DFT results

amorphous SiO$_2$ surface at a coverage of 4.1 OH per nm², Zr atom (in C7H11NZr; bonded to N and 5 C, and to 2 O of the surface) of the adsorbed product of the step O-H* + O-Zr(C5H5)(NMe2)2* → (O)2Zr(C5H5)(NMe2)* + HNMe2 (earlier: ZrCp(NMe2)3 binds at O-H and loses NMe2 as HNMe2), at a coverage of 0.69/nm² by PBEsol ΔSCF on r²SCAN+rVV10 geometries (remark: not checked against measurements; one small patch, and a learned potential made the glass; the surface is metastable, as it has a lower form; the product may have lower forms; less sure for a transition metal in a compound) => core-level Zr 3d5/2 binding-energy shift (relative to Zr bonded to 3 N and 5 C in gaseous ZrCp(NMe2)3) 2.04 eV
polar Pca2₁ Hf$_{0.5}$Zr$_{0.5}$O$_2$ containing La on 6.25% of cation sites together with compensating O-site vacancies on 1.56% of O sites, (001) film, +1% biaxial strain, Hf$_{15}$Zr$_{15}$La$_2$O$_{63}$ SQS cell, homogeneous polarization switching via the tetragonal phase by DFT (r2SCAN) (remark: not checked against measurements; the tetragonal structure is no minimum here, so the path may pass by others) => switching barrier 60.2 meV per formula unit, energy of the reversed state relative to the start, with the dopants left in place 38.6 meV per formula unit, spontaneous polarization (half the charge switched along c) 41.3 μC/cm²
β-N$_4$Si$_3$ [No. 176], N$_\text{Si}$ center, q = +1, point group Cs by RPBE at r²SCAN's lattice => mean distance from N to 4 N neighbours (for the defect's N) 1.529 Å
bare Rh(111), O atom (bonded to S) of intact adsorbed SO2, coverage 1.01 per nm² by r²SCAN on r²SCAN+rVV10 geometries => Bader charge of O (ground state) -1.20 e, Bader charge of O (with the core hole, counting its charge) -0.77 e, adsorbate's gain of Bader electrons with the core hole (which overstates the charge transfer) 0.82
gas-phase dissociative electron attachment e⁻ + nacnac → CH3NC(CH3)CHCCH3⁻ + NMe, parent molecule: the neutral radical of the N,N'-dimethyl-2,4-pentanediiminato ligand by ωB97M-V//ωB97X-D3(BJ) (remark: not checked against measurements) => thermochemical threshold energy at 0 K 2.86 eV
bare copper(111), reaction C6H13S* + H2 → HexSH + H* at a full inhibitor layer of hexanethiol (bound by HexSH → C6H13S* + ½ H2; 6.1 per nm²), A = 1.48 nm² per cell by r²SCAN+rVV10 (remark: this method missed its lab check on layers' densities and losses) => reaction energy (from the separated reactants to the adsorbed products) 0.47 eV, reaction energy (from the separated reactants to the separated products) 1.86 eV, desorption energy of the gaseous product 1.39 eV
Al$_2$O$_3$(0001) (α phase, clean surface), surface O atom (bonded to H and 3 Al; donating an H bond to O; 0.1 Å below the adsorbate-free surface's top heavy atom) beside reacted acetylacetone (enol) (split into C5H7O2 (on Al) and H (on O)), at a coverage of 0.73/nm² by r²SCAN on r²SCAN+rVV10 geometries (remark: other products may be lower) => Bader charge of O (ground state) -1.54 e, Bader charge of O (with the core hole, counting its charge) -0.95 e
Si$_2$Ti [No. 70], one N atom captured by the Si monovacancy, 1 Si and 3 Ti around the nitrogen atom by PBEsol on rescaled r²SCAN geometries (remark: not checked against measurements) => binding energy of interstitial N to the vacancy (positive if they attract, without zero-point energy) 1.26 eV, binding energy of interstitial N to the vacancy (positive if they attract, with zero-point energy from r2SCAN) 1.29 eV
e + GaI$_2$ → I + GaI+ + 2e (dissociative ionization, gas phase) by ωB97M-V//ωB97X-D3(BJ) (remark: not checked against measurements) => thermochemical threshold energy at 0 K 10.01 eV
bare W(110), reaction C4H7O* → C3H7* + CO* at a full inhibitor layer of butanoic acid (bound by nPrCOOH → C4H7O* + O* + ½ H2; 4.0 per nm²), 1.48 nm² cell by transition-state theory on r²SCAN+rVV10 (remark: this method missed its lab check on layers' densities and losses; faster ways of decomposing weren't searched; the product can fall back, so it assumes a further step that takes 1 s; the products may lie far above their lowest places) => log10 of the net rate per site in s⁻¹, ignoring competing reactions (150 °C) -20.4, log10 of the net rate per site in s⁻¹, ignoring competing reactions (250 °C) -16.5, log10 of the net rate per site in s⁻¹, ignoring competing reactions (350 °C) -13.9, log10 of the net rate per site in s⁻¹, ignoring competing reactions (450 °C) -12.0
Pca2_1 HfO$_2$ with 12.5 cat.% Y filling consecutive cation layers one by one along the a axis and compensating V_O on 3.12% of O sites, zero stress, Hf$_{28}$Y$_4$O$_{62}$ supercell, homogeneous switching via Pbcm with O atoms crossing the cation planes by r²SCAN+rVV10 => mean travel of the anions relative to the cations 0.738 Å, effective charge of an anion over its travel -2.01 e
non-crystalline InGaZnO$_4$, Ga atom (neighbours O at 1.83, 1.83, 1.97 and 2.23 Å; H at 1.70 Å; nearest metal In at 2.94 Å; 1.7 Å from the defect) at an O vacancy holding one H (charge +1; as H on metal; the missing O was bonded to 2 In and 1 Ga; nearest metals Ga at 1.9 Å, In at 2.1 Å, In at 2.7 Å, In at 3.5 Å and In at 3.6 Å) by LAK ΔSCF on r²SCAN geometries (remark: not checked against measurements; a learned potential made the glass; without the cell's charged background, about 0.2 eV higher per unit of positive charge) => core-level Ga 2p binding-energy shift (relative to its element's mean in the defect-free film) 0.18 eV
bare ruthenium(0001), reaction C4H7O2* → C4H7O* + O* at a full inhibitor layer of butanoic acid (bound by nPrCOOH → C4H7O2* + ½ H2; 6.3 per nm²), A = 1.57 nm² per cell by transition-state theory on rev-vdW-DF2//r²SCAN+rVV10 (remark: r2SCAN+rVV10 missed its lab check on layers' densities and losses; faster ways of decomposing weren't searched; the product can fall back, so it assumes a further step that takes 1 s; the products may lie far above their lowest places) => log10 of the net rate per site in s⁻¹, ignoring competing reactions (150 °C) -11.5, log10 of the net rate per site in s⁻¹, ignoring competing reactions (250 °C) -9.3, log10 of the net rate per site in s⁻¹, ignoring competing reactions (350 °C) -7.8, log10 of the net rate per site in s⁻¹, ignoring competing reactions (450 °C) -6.7
wurtzite AlN with Be on 8.33% of the cation sites and Ti on 8.33% of the cation sites, stress-free, one quasi-random Al40Be4Ti4N48 cell by r²SCAN+rVV10 => mean Bader charge of Al 2.50 e, mean Bader charge of Be 1.73 e, mean Bader charge of Ti 2.04 e, mean Bader charge of N -2.40 e
dissociative ionization of gaseous Se(OH) to Se + OH⁺ + 2 e⁻ by electron impact by ωB97M-V//ωB97X-D3(BJ) (remark: not checked against measurements) => thermochemical threshold energy at 0 K 15.79 eV
elementary step *RuH → *Ru + *H on the Al-terminated (100) surface of RuAl by RPBE//rev-vdW-DF2 (remark: this method puts whole depositions too far uphill) => reaction energy (each species adsorbed separately) 0.16 eV
bare Mo(110), reaction Mo(PhEt)2 → C16H19Mo* + H* (by C-H scission; Mo(PhEt)2 = bis(ethylbenzene)molybdenum) at a full inhibitor layer of bis(dimethylamino)dimethylsilane (bound by SiMe2(NMe2)2 → SiC6H17N2* + ½ H2; 2.0 per nm²), less one molecule per cell,, 1.54 nm² cell, gas at 10 Pa by transition-state theory on r²SCAN+rVV10 (remark: not checked against measurements; a spectator ligand has slipped on or left its metal; with estimated vibrations) => Arrhenius activation energy of the reaction from the adsorbed state (250 °C) 0.07 eV, log10 of the prefactor of the reaction from the adsorbed state in s⁻¹ (250 °C) 13.1, log10 of the rate constant of the reaction from the adsorbed state in s⁻¹ (250 °C) 12.4, log10 of the reverse rate constant in s⁻¹ (250 °C) 8.9
gaseous SiMe2F, name: fluorodimethylsilicon by PBE0-D3(BJ)//ωB97X-D3(BJ) (remark: not checked against measurements) => vertical ionization energy 8.00 eV, adiabatic ionization energy 6.80 eV, vertical electron affinity 0.42 eV, anion vertical detachment energy 1.58 eV
H$_2$O$_2$-mediated cleavage of the Ge–N bond in aqueous solution (O–O bond preserved, oxidised germanium nitride surface modelled as a Ge(OH)$_3$-NH$_2$ cluster), 3 additional explicit water molecules, 1 M etchant, associative mechanism by r²SCAN-D4/SMD//B3LYP-D4 (remark: this method missed its lab check; the change with temperature is unreliable) => log10 of the Eyring rate per bond in s⁻¹ (80 °C, 1 mol/L of etchant) 6.5
a regular O atom near the interface of amorphous HfO2 on amorphous InGaZn4O7, 4.0 Å into the amorphous InGaZn4O7 from interface 1, total charge +1, reaction: O-H → H on another O, sought towards the channel's middle by DFT (r2SCAN) (remark: one path at one site in one model; only H's modes are counted; not checked against measurements) => zero-point correction to the forward barrier (with hydrogen) -0.132 eV, zero-point correction to the forward barrier (with deuterium) -0.094 eV, zero-point correction to the reverse barrier (with hydrogen) -0.137 eV, zero-point correction to the reverse barrier (with deuterium) -0.097 eV, zero-point correction to the reaction energy (with hydrogen) 0.004 eV, zero-point correction to the reaction energy (with deuterium) 0.003 eV
hexagonal SiC (4H, P6₃mc) with 1.3×10²¹ Bi atoms/cm³ occupying 2.78% of the C positions, neutral impurity under periodic boundary conditions, hexagonal-layer site surrounded by 4 Si, site-symmetry group 3m, cell held at the undoped r2SCAN lattice, without spin-orbit coupling by DFT (r2SCAN) (remark: not checked against measurements; another form is close in energy, and other methods may prefer it; the valence band edge is ill-defined) => calculated mean energy of the second-lowest minority-spin impurity band in the gap (above the valence band edge) 0.64 eV, calculated bottom of the second-lowest minority-spin impurity band in the gap (above the valence band edge) 0.26 eV, calculated top of the second-lowest minority-spin impurity band in the gap (above the valence band edge) 0.940 eV, filling of the second-lowest minority-spin impurity band in the gap 100 %, share on Bi of the second-lowest minority-spin impurity band in the gap 30 %, share on Bi's neighbors of the second-lowest minority-spin impurity band in the gap 15 %
gas-phase ZrF$_4$(PH$_3$) fragmenting into ZrF$_3$(PH$_3$) and atomic fluorine by ωB97M-V//ωB97X-D3(BJ) (remark: not checked against measurements) => bond dissociation energy at 0 K 6.72 eV
CF3 adsorbed on Si0.5Ge0.5(100)-(2×1), with one H on each dimer atom, coverage 0.82 per nm², reacted: CHF3 (with H from the surface, unbound) by HSE06-D3//r²SCAN+rVV10 (remark: not checked against measurements; one random arrangement of the alloy; other products may be lower) => reactive adsorption energy from the gas (negative if exothermic) -1.71 eV
amorphous multicomponent oxide with In, Ga and Zn cations in a mole ratio of 1:2:1, Ga atom (bonded to 4 O; to 5 O without the defect; 2.94 Å from the defect) at interstitial H (charge +1; as a hydroxyl; nearest metals Zn at 2.4 Å, In at 2.6 Å, In at 2.6 Å, Ga at 2.9 Å and Ga at 3.0 Å) by DFT (r2SCAN) (remark: not checked against measurements; a learned potential made the glass; without the cell's charged background, about 0.2 eV higher per unit of positive charge; with the core hole its sign may differ) => initial-state Ga 1s binding-energy shift (relative to its element's mean in the defect-free film) -0.27 eV, initial-state Ga 1s binding-energy shift (relative to the same atom without the defect) -0.19 eV